## TcP3 [No. 62], (010) face, 6.1 Å thick film
vdW-DF3-opt1 results
work function Φ: 5.0 eV

## Cu3Sn, (001) film, about 10 Å thick, with Al for the outermost Sn
r2SCAN results
work function Φ: 4.6 eV

## Zn2Pd8Pt [No. 12], (100) face, 6.7 Å thick film
mBEEF results
work function Φ: 4.6 eV

## Al4FeY [No. 51], (001) face, 13.3 Å thick film
r2SCAN results
work function Φ: 3.6 eV

## V3PtN [C2/m], (100) surface, 4.4 Å film
PBEsol results
work function Φ: 4.8 eV

## AlY [No. 63], (001) face, 11.0 Å thick film
PBEsol results
work function Φ: 3.5 eV

## CaSr8 [No. 139], (001) face, 8.8 Å thick film
HSE06 results
work function Φ: 2.6 eV

## CoPt8 [I4/mmm], (110) surface, 17.5 Å film
GAM results
remark: doubtful
work function Φ: 5.3 eV